Computed values

Q: What does DFT (PBE) give for Zr₂TiPdSi₄ (Pm, #6) (-2.4% biaxial strain parallel to (001))?
A: The lattice constant a is 4.958 Å, the lattice constant b is 3.637 Å, the lattice constant c is 7.335 Å, the density is 5.638 g/cm³, the mean distance to the nearest neighbour is 2.488 Å and the shortest distance from Zr to its first shell of neighbours is 2.630 Å.

Task: estimate the DFT (PBEsol) result for Co₂Ni₃Si₁₀ (Immm, #71) (ε_[010] = +1.6%, uniaxial).
Answer: lattice constant a 3.757 Å, lattice constant b 5.420 Å, lattice constant c 18.77 Å, density 4.994 g/cm³, mean distance to the nearest neighbour 2.301 Å and shortest distance from Si to its first shell of neighbours 2.287 Å

Q: What does DFT (PBEsol) give for SnC (P6₃mc, #186) (P = 12 GPa)?
A: The lattice constant a is 3.469 Å, the lattice constant c is 11.34 Å, the density is 7.346 g/cm³, the mean distance to the nearest neighbour is 2.124 Å, the shortest distance from C to its first shell of neighbours is 2.123 Å and the longest distance from C to its first shell of neighbours is 2.130 Å.

Task: estimate the rev-vdW-DF2 result for AuBNCl (P3m1).
Answer: lattice constant a 3.169 Å, lattice constant c 6.764 Å, density 7.262 g/cm³ and mean distance to the nearest neighbour 1.756 Å